Crystal & Symmetry & Functional & Formation enthalpy [eV atom⁻¹] \\
\hline
rhombohedral Mg$_{4}$RhPd$_{2}$Au & R-3m & r2SCAN & -0.64 \\
tetragonal Rb$_{3}$NiH$_{5}$ & P4/mbm & r2SCAN & -0.24 \\
triclinic Cr$_{2}$Ti$_{7}$O$_{17}$ & P-1 & r²SCAN+U & -3.10 \\
orthorhombic Y$_{3}$Cu$_{4}$Ge$_{4}$ & Immm & r2SCAN & -0.69 \\